{"formula": "Na4P4O12·4H2O", "sg": "P-1", "xc": "HSE06", "calculated minimum direct band gap [eV]": 7.19, "bandgap calculated with spin–orbit coupling (SOC) [eV]": 7.12}